When the fourth transition state in the aqueous cleavage of the Si-N bond of Si(NH2)2(OH)-N(SiH3)2 (a cluster model of silicon nitride) by acid hydrolysis with H3O⁺ (3 further explicit waters, etchant at 1 mol/L, associative path; at this point: 3 H transfers) is calculated with B3LYP-D4/C-PCM, the length of the Si–N bond to the leaving group is 1.903 Å and the modulus of the imaginary frequency ω$_{i}$ is 480 1/cm.
When the third transition state for Si–N bond cleavage by aqueous HF$_{2}$⁻ in the silicon nitride cluster model Si(NH$_{2}$)$_{2}$(OH)-NHSiH$_{3}$ (3 further explicit waters, etchant at 1 mol/L, associative path; at this point: H transfer) is calculated with B3LYP-D4/C-PCM, the length of the Si–N bond to the leaving group is 1.996 Å and the modulus of the imaginary frequency ω$_{i}$ is 827 1/cm.
When the fourth transition state in the aqueous cleavage of the Si-N bond of SiH(NH2)2-NHSiH3 (a cluster model of hydrogen-rich nitride or polysilazane) by acid hydrolysis with H3O⁺ (3 further explicit waters, etchant at 1 mol/L, associative path; at this point: Si-O forms) is calculated with B3LYP-D4/C-PCM, the length of the Si–N bond to the leaving group is 1.769 Å, the modulus of the imaginary frequency ω$_{i}$ is 101 1/cm, the length of the partially formed Si-O bond is 2.538 Å and the angle between the incoming and leaving groups at the reaction center is 78 degrees.
When the reactant complex of the gas-phase ligand exchange Si(CH3)3(N(CH3)2) + AlH3 → SiH(CH3)3 + AlH2(N(CH3)2) (multiplicity: singlet) is calculated with ωB97X-D3(BJ), the Si-N bond length (bond that breaks during the reaction) is 1.82 Å, the Mayer bond order of the Si–N bond broken in the reaction is 0.84, the Al-H bond length (bond that breaks during the reaction) is 1.61 Å, the Mayer bond order of the Al–H bond broken in the reaction is 0.94, the Si-H bond distance (bond that forms during the reaction) is 3.28 Å and the silicon-hydrogen bond order from Mayer analysis for the bond that the reaction forms is 0.00.